{"compound": "Na2Au3Sn", "space_group": "R-3m, rhombohedral", "method": "r²SCAN", "r2SCAN logarithmically averaged phonon energy ħω_log [meV]": 7.3, "λL (clean limit, r2SCAN) [nm]": 40, "ξ_clean (r²SCAN) [nm]": 3807, "r2SCAN product λ⟨ω²⟩ of EPC constant and mean square phonon frequency [meV²]": 40}
{"compound": "ThCr2Si2-type SmCo2Si2", "method": "r²SCAN", "remark": "4f moments left out", "magnetic moment per atom [μB per atom]": 0.00}
{"compound": "Hg2SbF7", "space_group": "Cmcm", "method": "the Bethe-Salpeter equation (on r2SCAN's bands)", "singlet–triplet energy gap ΔEST [meV]": 705.0, "BSE binding energy of the lowest singlet exciton [eV]": 0.878, "first bright exciton energy above S1 [meV]": 280}
{"compound": "CaPd2In", "space_group": "Fm-3m, cubic", "method": "r2SCAN, for the best-conducting or the mean polarisation", "lowest plasmon energy ħω_p (highest-conductivity or averaged polarization) [eV]": 11.69}
{"compound": "Na3PdC2", "space_group": "P-31m, trigonal", "method": "r²SCAN", "volume [Å³/atom]": 21.9}
{"compound": "NaCa4Be5Si5", "space_group": "P-6m2", "method": "GGA-PBEsol", "magnetic moment per atom [μB per atom]": 0.00}
{"compound": "CuAuBr4", "space_group": "P4_2/m, tetragonal", "method": "r2SCAN+rVV10", "formation energy [eV per atom]": -0.26}
{"compound": "Sb2TeSe2", "space_group": "Cm, monoclinic", "method": "rev-vdW-DF2", "calculated density [g/cm3]": 5.83, "energy relative to competing phases [meV/atom]": 86, "N(EF) [per eV per atom]": 0.04}